Calculated properties

Crystal, Symmetry, Case, Theory, Remark, Result, expt.
Sr2CoIrIn4 intermetallic, No. 38, -, LDA, -, density of states within about 0.4 eV of the Fermi energy 0.685 states/eV per atom; alloy formation enthalpy from the Cmcm parent compounds SrIrIn2 and SrCoIn2 5.117 meV/atom, -
strontium iridium platinum nitride Sr2IrPtN2, No. 47, -, LDA, -, volume per atom 17.9 Å³/atom, -
BaAl, Pm-3m, -, MS-PBEl, -, volume per atom 36.3 Å³/atom, -
silver manganese selenide AgMnSe2, No. 122, -, LDA, not the ground state, total magnetic moment per atom 0.00 Bohr magnetons per atom, -
HfSnS4, P3m1, -, r2SCAN+D3(BJ), -, lowest optical-branch frequency at the BZ center (negative for an imaginary mode) 21.98 cm^-1, -
yttrium nickel arsenide YNiAs, No. 194, -, MACE-MPA-0 (machine-learned potential), -, lowest optical-branch frequency at the BZ center (negative for an imaginary mode) 85.39 cm^-1, -
SrLaAg2Ga2 intermetallic, No. 164, +2.4% uniaxial strain along [11-20], HSE12, without LO-TO splitting, highest Γ-point phonon frequency 156 cm^-1, -
CdZn5S4Se2, P3m1, -, PET-OMat-S (machine-learned potential), -, isotropic shear modulus μ (Hill approximation) 27.53 GPa; E_VRH 71.73 GPa; elastic constant C11 98.49 GPa; elastic constant C12 45.00 GPa; elastic constant C13 35.40 GPa; elastic constant C33 117.2 GPa, -
GeSe2, No. 60, -, PBEsol, -, formation energy -0.06 eV/atom, "GeSe2 (phase not stated): formation enthalpy -0.322 eV/atom (single crystal, 298.15 K, mean of two discrepant calorimetric methods, uncertainty 12 kJ/mol, fluorine combustion)"
FrRb3I4, Cmmm, -, r2SCAN+D3(BJ)-ATM, -, directional harmonic mean hole mass ⟨1/mh*⟩⁻¹ 1.182 m₀, -
SnSiO4, Cmmm, -4.5% biaxial strain in the (001) plane, rigid-ion Morse (force field), -, energy relative to the unstrained structure 67.77 meV/atom; average in-plane stress (tensile positive) -25.02 GPa, -
LuIr4Au intermetallic, No. 216, on the lattice of LuNi4Au, HSE06, -, calculated bandgap 0.00 eV, -
Ti2NbMo5, C2/m, -, OFR2, -, density of states within about 0.2 eV of the Fermi energy 0.970 states/eV per atom, -
Ti2NbAl9, P-3m1, -, HSE06, doubtful: it includes the strain energy of another functional's geometry, formation energy -0.38 eV/atom, -
V3Ti2CN4, No. 187, -, r2SCAN, without LO-TO splitting, highest Γ-point phonon frequency 659 cm^-1, -
AlRbPH, No. 186, +3% biaxial strain in the (0001) plane, PET-OMAD-S (machine-learned potential), -, volume per atom 22.1 Å³/atom, -
MgCd2ZnSO3, Pm, -, PBEsol, -, volume per atom 15.6 Å³/atom, -
MgBaB2O5, No. 5, -0.5% biaxial strain in the (100) plane, HSE06, -, lowest optical-branch frequency at the BZ center (negative for an imaginary mode) 105.5 cm^-1, -
molybdenum nickel germanide MoNiGe, No. 187, -, SCAN+rVV10, -, volume per atom 13.2 Å³/atom, -
YCuSe2, R-3m, -, HSE06, -, formation energy -1.39 eV/atom, -
ordered NiGeS0.5Te1.5, No. 160, -, MACE-MPA-0 (machine-learned potential), doubtful: it relaxed to a cell whose proportions differ from the given one's by over 8%, volume per atom 24.4 Å³/atom, -
magnesium cadmium zinc oxide MgCdZnO3, No. 164, -1% uniaxial strain along [0001], r2SCAN, -, static relative permittivity 17.0, -
K2ZnCl4, I4/mmm, on the lattice of Rb2ZnCl4, HSE06+BSE, -, binding energy Eb of the lowest-energy direct exciton 0.919 eV; energy of the first bright exciton 4.048 eV; index of refraction n at a wavelength of 589 nm accounting for electron-hole attraction 1.827, -
Au2SiS3, No. 9, -, HSE06, -, polycrystalline transverse sound velocity 1.434 km s⁻¹; θD from the mean sound velocity 163.5 K, -